Computed values

Q: What does r2SCAN+rVV10 give for one Sb atom on free-standing monolayer 1T-PtSe2 with one Se vacancy in the upper face (where it lands from below) (remark: this method missed its lab check)?
A: The Δz from the sheet mid-plane (positive upward) is -2.49 Å.

Task: estimate the r2SCAN+rVV10 result for one W atom on a free-standing 1H-MoSe2 sheet with a MoSe3 vacancy complex cut from the top side, three Se neighbours of the missing Mo being absent (adsorption geometry, approach from the underside) (remark: this method missed its lab check).
Answer: Δz from the sheet mid-plane (positive upward) -0.05 Å

Task: estimate the r2SCAN+rVV10 result for one iron atom on an unsupported hexagonal BN monolayer with a 21.8° tilt boundary of five- and seven-membered rings, with B-B bonds (adsorbed from above) (remark: this method missed its lab check).
Answer: Δz from the sheet mid-plane (positive upward) 1.83 Å

Q: What does r2SCAN+rVV10 give for one nickel atom on an unsupported 1T-phase PtS2 monolayer with one sulfur vacancy on the upper side (transition-state structure for through-plane migration across the sheet)?
A: The Δz from the sheet mid-plane (positive upward) is 0.02 Å, the Bader charge of Ni is 0.64 e, the Hirshfeld magnetic moment of Ni is 0.98 Bohr magnetons, the total magnetic moment is 2 Bohr magnetons, the shortest Ni–S interatomic distance is 2.15 Å and the shortest Ni–Pt interatomic distance is 2.42 Å.

Task: estimate the r2SCAN+rVV10 result for one Rh atom on a free-standing 1H-MoS2 sheet with a MoS3 vacancy complex cut from the top side, three S neighbours of the missing Mo being absent (adsorption geometry, approach from the underside) (remark: this method missed its lab check).
Answer: Δz from the sheet mid-plane (positive upward) -0.38 Å

Task: estimate the rev-vdW-DF2 result for one Cu atom on free-standing monolayer 1H-TaS2 with O in place of one S of the upper face (where it lands from below) (remark: the same calculation in r2SCAN+rVV10 missed its lab check).
Answer: Δz from the sheet mid-plane (positive upward) -2.68 Å

Q: What does r2SCAN+rVV10 give for one K atom on a free-standing trigonal-prismatic (1H) WS2 monolayer missing two adjacent S atoms from its upper face (adsorbed from above) (remark: this method missed its lab check)?
A: The Δz from the sheet mid-plane (positive upward) is 3.31 Å.

Q: What does r2SCAN+rVV10 give for one palladium atom on free-standing monolayer 1H-WSe2 with oxygen in place of one selenium of the upper face (transition-state structure for through-plane migration across the sheet)?
A: The Δz from the sheet mid-plane (positive upward) is -0.09 Å, the Bader charge of Pd is -0.23 e, the Hirshfeld magnetic moment of Pd is 0.01 Bohr magnetons, the total magnetic moment is 0 Bohr magnetons, the shortest Pd–Se interatomic distance is 2.40 Å and the shortest Pd–W interatomic distance is 2.44 Å.

Task: estimate the r2SCAN+rVV10 result for one Ag atom on a free-standing 1H-MoSe2 sheet with a MoSe3 vacancy complex cut from the top side, three Se neighbours of the missing Mo being absent (adsorbed from above) (remark: this method missed its lab check).
Answer: Δz from the sheet mid-plane (positive upward) 1.52 Å